Computed values

| formula | symmetry | system | method | theoretical band-gap energy [eV] | measured |
|---|---|---|---|---|---|
| InAl5N6 | R32 | - | HSE06@PBE | 3.29 | - |
| TiSi3O8 | C2 | - | rSCAN | 4.81 | - |
| ordered InSe0.75S0.25 | P3m1 | P3m1 order with 0% unlike pairs | PBE+D3(BJ) | 0.38 | - |
| rock salt PbTe | - | -1% uniaxial strain along [001] | GW (G₀W₀@PBE) | 1.14 | unstrained PbTe (NaCl type, Fm-3m): band gap = 0.29 eV (at L) |